Simulation summary

NiAl [Pm-3m], randomly placed V atoms on Al sites, 11.8 per 100 lattice sites, or 24% of the Al sites, begun with parallel moments by PBEsol → closest V···V contact 2.38 Å, minimum interatomic distance r_min for V-Al pairs 2.77 Å, minimum interatomic distance r_min for V-Ni pairs 2.29 Å, closest Al···Al contact 2.70 Å, minimum interatomic distance r_min for Al-Ni pairs 2.36 Å, closest Ni···Ni contact 2.60 Å
VSi2 [P6222], antisite disorder, long-range order parameter 0.50, where 1 is ordered and 0 random, begun with parallel moments by PBEsol (remark: the lattice partly rebuilt itself on relaxing; a cell changed shape, which a film might not allow) → closest V···V contact 2.39 Å, minimum interatomic distance r_min for V-Si pairs 2.30 Å, closest Si···Si contact 2.31 Å